Computed values

non-crystalline In-Zn oxide of metal composition In:Zn = 5:1, O atom (bonded to 4 In; 3.10 Å from the defect) at an O vacancy (charge 0; the missing O was bonded to 3 In; nearest metals In at 1.6 Å, In at 1.9 Å, In at 2.1 Å, In at 3.6 Å and In at 3.6 Å) by DFT (r2SCAN) (remark: not checked against measurements; a learned potential made the glass; with the core hole its sign may differ) → O 1s binding energy shift without final-state effects, relative to the O average in the defect-free film 0.33 eV, O 1s binding energy shift without final-state effects, relative to the same atom in the absence of the defect -0.16 eV
hydroxylated α-Al2O3(0001), with 15.3 bridging OH per nm², reaction O-SiH2(NEt2)* + H2O → O-SiH2(OH)* + HNEt2 (co-reactant's ligand exchange; following O-H* + SiH2(NEt2)2 → O-SiH2(NEt2)* + HNEt2; the grafted Si is bonded to one O of the surface), 1.37 nm² cell by HSE06-D3(BJ)//r2SCAN+rVV10 (remark: not checked against measurements) → ΔE_ads of the pre-reaction complex (negative when bound) -0.64 eV, ΔE from infinitely separated reactants to infinitely separated products -0.26 eV, ΔE from infinitely separated reactants to infinitely separated products for the best of the sites tested -0.33 eV, energy change on going from infinitely separated reactants to surface-bound products, before any desorb -0.90 eV, energy of desorption of the volatile reaction product 0.64 eV
aqueous cleavage of the Si-N bond of Si(OSi(OH)3)(OH)2-NHSiH3 (a cluster model of nitride with silica on it) by HO2⁻ (keeping its O-O bond), microsolvated by 3 extra waters, 1 mol/L etchant, associative route, not the most favorable path found by ωB97M-V/SMD//B3LYP-D4 (remark: this method missed its lab check; ωB97M-V's Si-N barriers are far below those from measured etch rates) → maximum Gibbs energy rise from the reactants or any minimum to a later transition state at 25 °C 50.6 kJ mol⁻¹
the reaction WOF4(g) + 3 H2(g) → W(s) + H2O(g) + 4 HF(g) by rev-vdW-DF2 (remark: this method missed its lab check, putting depositions too far uphill) → E_elec(products) − E_elec(reactants) 2.08 eV, ΔG_rxn (200 °C, each gas at 1 bar) 1.66 eV, ΔG_rxn (300 °C, each gas at 1 bar) 1.48 eV, ΔG_rxn (400 °C, each gas at 1 bar) 1.31 eV
amorphous HfO2 with 6.7 OH groups/nm², F atom (bonded to C) of intact adsorbed CF2, 0.84 nm⁻² coverage by r2SCAN ΔSCF on r2SCAN+rVV10 geometries (remark: its lab check passed, but had no case like this; one small patch, and a learned potential made the glass; partly dissociated, with a bond stretched by over 18%; at best metastable, as a reacted form is lower; a bond of the surface opens) → F 1s core ionization energy (relative to the vacuum level of the surface with no adsorbate, calibrated using one experimental peak) 690.69 eV
gaseous LaCl2(NiPr2)⁻, doublet, anion of: dichloro(diisopropylamido)lanthanum by ωB97X-D3(BJ) → central atom–ligand distance d(La–Cl) 2.704 angstrom, La-N internuclear distance 2.356 angstrom, angle between two La–Cl bonds 109 deg, smallest Cl–La–N bond angle 118 deg, maximum Cl-La-N angle 120 deg
calcium-doped cubic rocksalt AlN (6.25% of cation sites) with a compensating nitrogen deficiency of 2.08% of the N sites, 0 GPa, Al45Ca3N47 quasirandom supercell, single configuration by r2SCAN+rVV10 → effective coordination number of Al 5.7, mean interatomic distance from Al to its bonded neighbors 2.025 angstrom, effective coordination number of Ca 6.0, mean interatomic distance from Ca to its bonded neighbors 2.233 angstrom, effective coordination number of N 5.7, mean interatomic distance from N to its bonded neighbors 2.031 angstrom
NbP (space group I41md), self-supporting film (orientation (112), thickness 0.66 nm), asymmetric slab of 6 atomic layers, ordered F adlayer (3.4 atoms/nm²) on the Nb-terminated top surface by PBEsol on rescaled r2SCAN geometries (remark: functionals differ widely on its moments) → N(E_F) per atom of the conductor 0.757 states/(eV atom)